Computed values

Formula; Space group; System; Theory; Cubic anharmonic force as a percentage of the harmonic force at classical thermal displacements; Percent 4-phonon contribution to τ⁻¹ of heat-carrying phonons; Percent of lattice heat conduction due to interband phonon tunneling
monoclinic Ag₃LiO₆Ru₂; #12; at 300 kelvin; r2SCAN meta-GGA; 18; 16; 3